DFT results

DFT-PBEsol gives FeAlO3 in R32 (at 4 GPa) a net spin moment of 0.00 Bohr magnetons per atom. In the lab, FeAlO3 (orthorhombic, Pna21) at ambient pressure shows a saturation moment per atom of 0.08 μB (powder, approximate, spontaneous magnetization per Fe).

HSE06@PBE predicts that LuGaYN3 in Imm2 has a theoretical Eg (direct) of 2.505 eV.